First-principles data

When CdZn2O3 (P3m1) is calculated with PBEsol+D3, the calculated band gap is 0.00 eV. When NbMo (Pm-3m) is calculated with AM05, the density of states within about 0.2 eV of the Fermi level is 0.579 states/eV per atom and the mean Fermi velocity is 8.415 10⁵ m/s. We ran HSE06 hybrid DFT on Cr2AsTe6 (P-31m) and found that its calculated band gap is 0.00 eV. We ran rev-vdW-DF2 on ordered Hf0.25Ti0.75Ge (Pmmm) and found that its calculated band gap is 0.00 eV. When MgZn7S7Se (P3m1) is calculated with r2SCAN meta-GGA, the onset of strong absorption (10 per μm) is 4.021 eV, the reflectance at 589 nm is 17.96 %, the refractive index at 589 nm is 2.471, the extinction coefficient at 589 nm is 0.000, the refractive index at 193 nm is 3.015 and the extinction coefficient at 193 nm is 2.002. When Ba4SnF10 (I4/m) is calculated with HSE06 hybrid DFT, the calculated band gap is 6.05 eV. We ran GGA-PBEsol on Zr4NiIrGe2Si2 (Cm) and found that its formation energy is -0.98 eV/atom. We ran r2SCAN meta-GGA on Mg2VO3 (Immm) and found that its mean electron effective mass is 0.39 m_e. We ran MS2 on Co2Sn3 (P-3m1) and found that its calculated band gap is 0.00 eV. We ran r2SCAN meta-GGA on InGa3Al3As7 (R3m) (on the lattice of InGa3Al3P7) and found that its shear modulus (Hill average) is 43.80 GPa, its Young's modulus (Hill average) is 116.2 GPa, its elastic constant C11 is 179.8 GPa, its elastic constant C12 is 81.55 GPa and its elastic constant C13 is 72.31 GPa. We ran HSE06 hybrid DFT on Mn2Ir2Co2GaSi (P-4m2) and found that its volume is 13.0 Å³/atom. We ran GGA-PBEsol on BaSrGa6AlIn (Imm2) (ε_biax = -1% in the (010) plane) and found that its volume is 22.4 Å³/atom.